DFT results

According to SevenNet-l3i5 (machine-learned potential), CsAlTe2 (C2/c) has a lowest zone-centre optic mode frequency (negative when imaginary) of 26.04 1/cm.

According to GGA-PBEsol, Mn2O3 (R-3) (-3% biaxial strain in the (0001) plane, other dimensions held) has a lowest zone-centre optic mode frequency (negative when imaginary) of 31.06 1/cm.